{"compound": "third intermediate along the aqueous HF etching pathway of silicon nitride, modeled as Si-N bond cleavage in the Si(NHSiH3)F2-NHSiH3 cluster", "system": "3 further explicit waters, etchant at 1 mol/L, associative path; at this point: adduct", "method": "ωB97M-V/SMD//B3LYP-D4", "Si-N Wiberg bond order (bond to the leaving group)": 0.44, "intrinsic atomic orbital charge on the central Si [e]": 1.90, "intrinsic atomic orbital charge on the leaving N [e]": -0.93, "Si-O Wiberg bond order (new bond)": 0.41}
{"compound": "(110) surface of tantalum carrying 0.8 Cl per nm² on the terrace", "system": "etch step *TaOCl2 + *Cl → TaOCl3(g) (the Ta is an adatom, and takes Cl from the terrace), 1.23 nm² cell", "method": "transition-state theory on r2SCAN+rVV10", "remark": "not checked against measurements; a higher saddle may lie on the way; the products lie above the transition state", "log10 of the rate constant of crossing the barrier in s⁻¹ (25 °C)": 1.2, "log10 of the rate constant of crossing the barrier in s⁻¹ (250 °C)": 6.2, "log10 of the rate constant of crossing the barrier in s⁻¹ (600 °C)": 8.8}